First-principles data

Ca7BiZr8(BO3)16 in #2 was studied in PBE0 (remark: the magnetic order is undecided), where its largest atomic magnetic moment equals 0.21 μB and its saturation magnetization equals 0.01 T. Within DFT-r2SCAN, Ca3Al2Ge2 in #71 is found to have a volume per atom of 24.8 Å^3/atom. CeOsPN in #129 was studied in DFT-r2SCAN, where its ρ equals 9.46 g/cm³, its ΔE vs. competing phases equals 13 meV per atom, its cohesive energy equals 6.23 eV atom⁻¹ and its DOS at EF equals 0.25 per eV per atom. ordered Bi2Te1.5Se1.5 in #160 was studied in r²SCAN+rVV10, where its ρ equals 7.56 g/cm³, its ΔE vs. competing phases equals 1 meV per atom and its cohesive energy equals 2.95 eV atom⁻¹.